Computed values

IrSi (P4/nmm); PET-OMat-S (machine-learned potential); formation enthalpy: -0.48 eV/atom [experiment: IrSi (Pnma): formation enthalpy = -128 kJ/mol (298 K)]
In$_{3}$AgNi$_{2}$ (Cmmm); r2SCAN meta-GGA; formation enthalpy: -0.13 eV/atom
MgCd2Hg2Te5 (R3m); BEEF-vdW; formation enthalpy: -0.37 eV/atom
In2GaAl2P3Sb2 (Cm); r2SCAN+D3(BJ); formation enthalpy: -0.37 eV/atom
Mg2Zn5STe6 (R3m); r2SCAN meta-GGA; formation enthalpy: -0.72 eV/atom
Al$_{4}$N$_{3}$P (Pmm2); PET-MAD-S 1.6 (machine-learned potential); formation enthalpy: -1.20 eV/atom
RhVTi$_{2}$ (P4/mmm); rSCAN (remark: doubtful: it includes the strain energy of another functional's geometry); formation enthalpy: -0.48 eV/atom
In$_{2}$GaSbTe$_{6}$ (Pm); rVV10; formation enthalpy: -0.17 eV/atom
HfZrSn2Se8 (P-1); vdW-DF2; formation enthalpy: -0.76 eV/atom
SnGa$_{2}$ZnSr (Imm2); DFT (PBEsol); formation enthalpy: -0.39 eV/atom
GaZrSc$_{2}$ (P4/mmm); DFT (PBEsol); formation enthalpy: -0.35 eV/atom
MgAgCa$_{2}$ (Amm2); DFT (PBEsol); formation enthalpy: -0.15 eV/atom
Sr₃AsBr₃ (No. 221); PET-OMAD-S+D3(BJ) (machine-learned potential); formation enthalpy: -2.03 eV/atom
W$_{3}$Ti (Immm); SevenNet-0 (machine-learned potential); formation enthalpy: -0.26 eV/atom
Al$_{2}$InScO$_{6}$ (P$\bar{3}$m1); mBEEF; formation enthalpy: -3.06 eV/atom
In$_{4}$NSbPAs (Cm); DFT (PBEsol); formation enthalpy: 0.00 eV/atom
PdY$_{2}$N$_{2}$ (I4/mmm); HSE06 hybrid DFT (remark: doubtful: it includes the strain energy of another functional's geometry); formation enthalpy: -1.52 eV/atom
ordered In₀.₅Ga₀.₂₅Al₀.₂₅P₀.₇₅As₀.₂₅ (Cm); OFR2; formation enthalpy: -0.40 eV/atom
AlIn$_{3}$P$_{2}$As$_{2}$ (R3m); r2SCAN+SOC (remark: doubtful: it includes the strain energy of another functional's geometry); formation enthalpy: -0.43 eV/atom
Cd$_{2}$PbSeTe$_{2}$ (Cm); AM05 (remark: doubtful: it includes the strain energy of another functional's geometry); formation enthalpy: -0.35 eV/atom
Ni$_{5}$Co (P$\bar{6}$m2); HSE06 hybrid DFT; formation enthalpy: -0.05 eV/atom
B$_{5}$P$_{2}$AsSb$_{2}$ (C2); optB86b-vdW; formation enthalpy: 0.02 eV/atom
HfTiLi (P4/nmm); DFT (PBEsol); formation enthalpy: 0.17 eV/atom
AgPdTi$_{2}$ (P4/mmm); r2SCAN+SOC; formation enthalpy: -0.20 eV/atom